We ran GGA-PBEsol on W2Mo (space group I4/mmm) and found that its in-plane ρλ product is 7.430 10⁻¹⁶ Ω m² and its ρλ along the c-axis is 7.271 10⁻¹⁶ Ω m².